First-principles data

Calculations on gas-phase fragmentation of the GeF(NH2)⁻ anion to F⁻ and neutral Ge(NH2) with ωB97M-V//ωB97X-D3(BJ) (remark: not checked against measurements) yield an E_diss at 0 K of 2.27 eV.
With ωB97M-V//ωB97X-D3(BJ), we obtain for the gas-phase dissociation Si(nBu)Cl3⁺ → SiCl3 + nBu⁺ (rearranged) (remark: not checked against measurements) an E_diss at 0 K of 1.00 eV.